Al$_8$Mo$_3$ (space group #12) (0.2 at% Al above stoichiometry, axes chosen so that β = 101°) was studied in r2SCAN + dilute-defect thermodynamics (remark: this method missed its lab check on diffusion in compounds), where its effective activation energy at 300 °C of diffusion by the Al vacancy, formation plus migration (along b) equals 3.48 eV and its effective activation energy at 300 °C of diffusion by the Al interstitial, formation plus migration (along b) equals 3.61 eV.